Computed values

3C-SiC, Li incorporated on the Si sublattice (Li$_\text{Si}$), neutral defect with 3 unpaired electrons, concentration 1 × 10²⁰ cm⁻³, T = 300 K, RTA
functional: r2SCAN + T-matrix and Boltzmann transport
remark: this method missed its lab check; leaves out scattering by the defect's spin or reorientation; may not be converged in the phonon mesh; the change in the bonds probably reaches beyond the atoms calculated
phonon frequency (below which 50% of the heat is carried): 2.3 THz
phonon mean free path (below which 50% of the heat is carried): 1800 nm

beta-Si$_{3}$N$_{4}$, vacancy–Mg complex (V$_\text{N}$–Mg$_\text{Si}$), N sublattice position coordinated by 3 Si atoms, mean separation 1.73 Å, total spin magnetization 0 μB (charge state -1), 1 μB (charge state -2)
functional: HISS
remark: this method missed its lab check
transition level above valence band (-1/-2): 4.89 eV
transition level below conduction band (-1/-2): 1.74 eV

ionizing collision of an electron with a free SiHClI molecule producing SiHCl + I⁺ + 2e
functional: ωB97M-V//ωB97X-D3(BJ)
remark: not checked against measurements
thermochemical threshold energy at 0 K: 12.03 eV

InGaZnO$_{4}$ in a low-density amorphous state at 4.75 g/cm³, O atom (bonded to 2 Ga and 1 Zn; 3.89 Å from the defect) at an O vacancy (charge 0; the missing O was bonded to 1 In, 1 Ga and 1 Zn; nearest metals In at 1.5 Å, Zn at 1.7 Å, Ga at 2.7 Å, Zn at 2.9 Å and Zn at 3.5 Å)
functional: LAK on r2SCAN geometries
remark: such values missed their lab check; a learned potential made the glass; includes a lasting rearrangement of the glass
quadrupole coupling C_Q of ¹⁷O: -4.19 MHz